Crystal  Symmetry  System  Functional  Shortest bond length of S at the dislocation core [Å]  Löwdin charge on S at the dislocation core [e]  Distance of the lowest-energy site from the dislocation core centre [Å]  ΔV/V (Voronoi) of its most favorable site in the clean core [%]
columbium  Im-3m, cubic  sulfur interstitial at a screw dislocation with Burgers vector b = 1/2⟨111⟩, Burgers vector 1/2⟨111⟩, line along ⟨111⟩, one defect per 8.5 Å of line  PBEsol  2.33  0.16  1.3  2.1